DFT results

With r²SCAN, we obtain for trigonal Ba3 Cd1 Nb2 O9 [P-3m1] a mean atomic volume of 15 Å3/atom.